Computed values

| crystal | space group | system | method | remark | result |
|---|---|---|---|---|---|
| ordered Hf1.5Zr0.5Co2Zn | C2 | - | GGA-PBEsol | doubtful: it relaxed to a cell whose proportions differ from the given one's by over 8% | enthalpy of formation -0.40 eV atom⁻¹ |
| VIrRh4 intermetallic | Cmmm | - | rev-vdW-DF2 | - | near-Fermi-level density of states (DOS, window half-width ≈ 0.4 eV) 0.867 states/eV per atom |
| CsHgFCl2 | P21/m | - | GGA-PBEsol | - | lowest q = 0 optical phonon frequency ν_opt (minus sign if imaginary) 25.86 cm-1 |
| Ni2HfGe2 (nickel hafnium germanide) | P4/nmm | (100) slab, thickness t = 3.8 Å | HSE | doubtful: it includes the strain energy of another functional's geometry | surface energy σ 1.49 J m-2 |
| Na2ZrGe2SO6 | P1 | two widely spaced dopants | GGA-PBEsol | doubtful: the reference from which the result counts may be unsound | energy change ΔE on forming the pair from isolated defects 0.579 eV |
| Sc5CN4 | I4/m | neutral N vacancy (V_N), 30-atom simulation cell | r²SCAN | doubtful: the average over energy may be far from the value at the Fermi level itself, and can even change the other way | near-Fermi-level density of states (DOS, window half-width ≈ 0.4 eV) 0.128 states/eV per atom |
| Ba2Pt intermetallic | R-3m | (11-20) slab, thickness t = 11.3 Å | WC | - | WF 2.26 eV |
| Ti5Pd intermetallic | P4/mmm | neutral Ti self-interstitial (Ti_i), 24-site supercell, μ_Ti at the Ti-rich limit | r²SCAN+SOC | doubtful: it includes the strain energy of another functional's geometry | defect formation energy 2.94 eV |
| scheelite-type BaWO4 | - | Hf replacing W (Hf_W), 1/4 substitution | r²SCAN | - | lattice constant c 12.59 Å; ⟨d⟩ from the doped site to its 4 NNs 1.968 Å; ΔV_atom/V_atom 1.486 % |
| PbGe2Br6 | - | neutral Br vacancy (V_Br) (next to 2 Ge and 1 Pb) in a sheet, 27-atom simulation cell | HISS | - | ionisation energy 5.20 eV |
| Zr2WVC4 (zirconium tungsten vanadium carbide) | R3m | (11-20) slab, thickness t = 7.9 Å | PET-OMAD-S (machine-learned potential) | - | surface energy σ 3.06 J m-2 |
| NaTl2AlF6 (sodium thallium aluminum fluoride) | Fm-3m | (110) slab, thickness t = 5.9 Å | r²SCAN+rVV10 | - | electron affinity (EA) 2.47 eV |